* clean Ir(111) surface, surface Ir atom (bonded to 9 Ir, and to Pt of the adsorbate; level with the adsorbate-free surface's top heavy atom; one of 3 alike) beside the adsorbed product of the step Pt(MeCp)Me3 → Pt(MeCp)Me2* + Me*, coverage 0.98 × 10¹⁴ cm⁻²: RPBE ΔSCF on r²SCAN+rVV10 geometries (remark: its lab check passed, but had no case like this; the product may have lower forms) binding energy of the Ir 4f7/2 photoemission line (zero at the Fermi level, calibrated using one measured line) 60.37 eV, Ir 4f7/2 CLS relative to the substrate component -0.44 eV